Formula  Symmetry  Case  Functional  Defect formation enthalpy ΔH_f [eV]
Nb2WSe2Te4  P3m1  neutral Nb vacancy (site 1 of 2), 36-atom cell, from the pure elements  r2SCAN+rVV10  2.4
cubic Cu1 Ga1 Hf1 Sc1  F4̄3m, #216  neutral Sc on the Cu site (Sc_Cu), 32-atom supercell, elemental reference states  PET-OMat-S (machine-learned potential)  0.8